{"formula": "Hf2Si2O5N2 in the amorphous state", "case": "reaction Hf-N + H2O → Hf-OH + H-N of one molecule with one Hf-N bond, at one 2.17 Å bond picked as typical, with the attacked Hf bonded to 3 N and 5 O, and the leaving N to 1 Si and 3 Hf at angles of 90°, 109° and 125° to the bond, before the molecule comes", "xc": "r2SCAN+rVV10", "remark": "a learned potential made the glass", "Bader charge on the attacked Hf atom [e]": 2.52, "QTAIM charge of the leaving N atom [e]": -1.97}